Computed values

## amorphous InGaZnO_x (In/Ga/Zn molar ratio 1/4/1), Ga atom (neighbours O at 1.89, 1.91, 1.99 and 2.06 Å; H at 1.58 Å; nearest metal In at 2.99 Å; 1.58 Å from the defect) at an O vacancy holding one H (charge -1; as H on metal; the missing O was bonded to 2 Ga; nearest metals Ga at 1.9 Å, Ga at 2.3 Å, Zn at 2.6 Å, Ga at 2.9 Å and Zn at 3.0 Å)
LAK ΔSCF on r2SCAN geometries results
remark: not checked against measurements; a learned potential made the glass; metals trap two of the electrons, and in HSE06 such forms are almost never as stable as charge +1; without the cell's charged background, about 0.2 eV higher per unit of positive charge
gallium 2p core-level binding energy minus its mean value in the film without defects: -0.14 eV

## amorphous In-Ga-Zn oxide (In:Ga:Zn = 3:1:1), Ga atom (neighbours O at 1.81, 1.83, 1.86 and 1.88 Å; nearest metal Zn at 3.01 Å), defect-free, quenched sample 8
r2SCAN ΔSCF results
remark: not checked against measurements; a learned potential made the glass
gallium 2p core-level binding energy minus its mean value in the film without defects: -0.36 eV